Calculated properties

* TiNbGe4 in Amm2, (010) surface, 3.7 Å film: PET-OMat-S (machine-learned potential) specific surface energy 1.40 J/m2
* AgLi3H4F8 in R-3m: DFT (PBEsol) C44 7.51 GPa, mixing enthalpy with respect to R-3m AgHF2 and R-3m LiHF2 27.37 meV per atom
* BiSbS3 in Cm, two-dimensional crystal, 1 ML: PBE+D3(BJ) average nearest-neighbor distance ⟨d_NN⟩ 2.556 angstrom, thickness t measured between outermost atomic centres 6.605 angstrom, cell parameter a 3.838 angstrom, unit-cell parameter b 14.15 angstrom
* Sn6C5Ge in P3m1, substitutional Ga on the Sn site (site 3 of 6), 16.7% Ga doping: rSCAN N(E) within ~0.4 eV of E_F 0.090 states/eV per atom
* Al6AsP5 in P31m: r2SCAN meta-GGA directionally averaged hole effective mass (harmonic mean) 0.427 m₀
* Al10MoW in P312, substitutional Ga on the Al site (site 4 of 5), sublattice concentration 1/40: DFT (PBEsol) N(E) within ~0.4 eV of E_F 0.193 states/eV per atom
* In2NAs in R3m: DFT (PBEsol) cell parameter a 3.861 angstrom, lattice parameter c 19.78 angstrom, mass density 6.216 g/cm3, average nearest-neighbor distance ⟨d_NN⟩ 2.290 angstrom, shortest interatomic distance d_min 2.159 angstrom
* ScN, (001) film, about 9 Å thick, with Al for the outermost Sc: TPSS conduction band minimum below the vacuum level 4.80 eV
* ZnMgTe2 in P3m1, (11-20) slab, 8.8 Å thick: HSE06@PBE theoretical E_g^dir 3.067 eV
* LiNbO2 in P63/mmc, Cl substituting for O, 1 in 16: r2SCAN meta-GGA total magnetization of the cell 0.998 μB, max. atomic spin moment m_s 0.206 μB
* Al3GaAsSb3 in R3m, (11-20) slab, 10.8 Å thick: DFT-LDA valence band maximum below the vacuum level 4.91 eV
* MgCdS2 in P3m1, neutral missing Cd atom, 36-atom simulation cell: DFT (PBE) total magnetization of the cell 1.988 μB, max. atomic spin moment m_s 0.234 μB